Simulation summary

Formula; Space group; Case; Theory; Remark; Result; experimental value
Hf₄NiP; P4/mcc, #124; at the r2SCAN equilibrium geometry; r²SCAN + Boltzmann transport with a constant mean free path; "this method missed its lab check; a component's sign depends on the scattering that is assumed; the bands' parts of the mean Hall coefficient nearly cancel, so unequal scattering could change even its sign"; "ordinary weak-field Hall coefficient at 295 K (negative if electron-like) (field along a) -0.287 ×10⁻¹⁰ m³/C; ordinary weak-field Hall coefficient at 295 K (negative if electron-like) (field along c) -4.72 ×10⁻¹⁰ m³/C; ordinary weak-field Hall coefficient at 295 K (negative if electron-like) (averaged over directions) -1.76 ×10⁻¹⁰ m³/C"; -
α-cristobalite SiO2(101) with 4.9 single silanols per nm²; -; "surface O atom (bonded to Si, and to Si of the adsorbate; 0.1 Å above the adsorbate-free surface's top heavy atom) beside the adsorbed product of the step O-H* + SiMe3(OEt) → O-SiMe2(OEt)* + CH4, coverage 0.61 per nm²"; PBEsol ΔSCF on r²SCAN+rVV10 geometries; "its lab check passed, but had no case like this; the product may have lower forms"; "core-level O 1s binding energy (from the vacuum level of the adsorbate-free surface, calibrated to one measured line) 537.96 eV; core-level O 1s binding-energy shift (relative to the substrate's own line) 0.02 eV"; -
clean (110) surface of tungsten; -; "surface W atom (bonded to 10 W, and to F of the adsorbate; 0.1 Å above the adsorbate-free surface's top heavy atom; one of 4 alike) beside reacted F2 (split into 2 × F (on W)), adsorbed at a surface density of 0.88 × 10¹⁴ per cm²"; r²SCAN+rVV10; other products may be lower; "shortest bond length W-W 2.68 Å; longest bond length W-W 3.20 Å; bond length W-F (to the adsorbate) 2.12 Å"; -
bare cobalt(0001); -; reaction MoO2Cl2 → MoOCl2* + O*, 0.84 nm² supercell; rev-vdW-DF2//r²SCAN+rVV10; "not checked against measurements; the product is barely a minimum"; reaction energy (from the separated reactants to the adsorbed products) -1.59 eV; -
aqueous conversion of [As(C4H3O6)(OH)3]⁻ (octahedral, singlet, ligand bound by 2 alcohol O and 1 carboxyl O, protonated at carboxyl O) to [As(C4H4O6)(OH)4]⁻ (octahedral, singlet, ligand bound by 2 alcohol O, protonated at carboxyl O ×2); -; "balanced by liquid water; ligand, in any protonation state: L-tartrate"; PBE0-D3(BJ)/SMD//B3LYP-D4 with no outer waters; not checked against measurements; standard Gibbs energy change at 25 °C 11.1 kJ/mol; -
non-crystalline W₂N; -; equal spin-up and spin-down densities imposed; r²SCAN; "not checked against measurements; a learned potential made the glass"; "density 16.05 g/cm³; density of states at the Fermi level 0.44 states/(eV atom)"; -
reaction Ir(acac)(CO)2* + O* → Ir(acac)(CO)* + CO2* on Ir(111) precovered with 5.0 O per nm²; -; 1.61 nm² cell, acac: acetylacetonate; rev-vdW-DF2; "the barrier may be too high, as the path starts above the reactants' lowest state; the barrier may be too low, as DFT didn't follow the whole path; DFT didn't follow the whole path"; "Ir-C distance in the transition state (breaking bond) 2.14 Å; C-O distance in the transition state (forming bond) 1.94 Å; magnitude of the transition state's imaginary frequency (rigid slab) 379 cm-1; net Bader charge on the adsorbate in the transition state -0.72 e; zero-point correction to the forward barrier -0.05 eV"; -
the gas-phase dissociative ionization e⁻ + TeH(NEtMe) → Te(NEtMe)⁺ + H + 2 e⁻; -; -; r²SCAN-D4//ωB97X-D3(BJ); "not checked against measurements; a ground state's spin is unsure"; thermochemical threshold energy at 0 K 9.72 eV; -
rock-salt VN; Fm-3m; -; RPBE//rev-vdW-DF2; "not checked against measurements; has imaginary modes"; energy of formation -0.79 eV per atom; formation enthalpy = -217.2 kJ/mol (298 K)
monoclinic HfO₂(001) after amination, with bridge-bonded NH₂ at 3.8 nm⁻² and bridge-bonded OH at 3.8 nm⁻²; -; "C atom (in C5H7O2; bonded to H and 2 C) of reacted acetylacetone (enol) (split into C5H7O2 (on Hf) and H (on N)), adsorbed at a surface density of 0.95 × 10¹⁴ per cm²"; PBEsol ΔSCF on r²SCAN+rVV10 geometries; "not checked against measurements; the surface is metastable, as it has a lower form; other products may be lower"; core-level C 1s binding-energy shift (relative to C bonded to H and 2 C in gaseous Hacac) -0.90 eV; -
reaction chain-C6* → 2 CCC* on Si-terminated C54-TiSi2(111); -; chain-C6: a chain of bare carbon atoms; RPBE//rev-vdW-DF2; "the surface itself rearranges; a much lower path may exist"; activation barrier from the adsorbed reactant 1.81 eV; -
Cu adatom at a close-packed step edge on Cu(100); -; -; r²SCAN+rVV10; this method missed its lab check on metal adatoms; adsorption energy at the step's foot, from the free atom (negative if bound) -3.867 eV; -